DFT results

CsPrF4 (R-3m), ion: F, by: vacancy, directions: 1
functional: r2SCAN+rVV10 (on a learned potential's structures, which DFT didn't relax again where its forces were small, with any size correction from that potential's own relaxations)
remark: here with no correction for the supercell's size
activation energy for fluorine migration by the vacancy mechanism along the most favourable path: 0.14 eV